Computed values

With HSEsol, we obtain for monoclinic tantalum trichloride [C2/m, No. 12] a spin moment of Ta of 0.00 μB.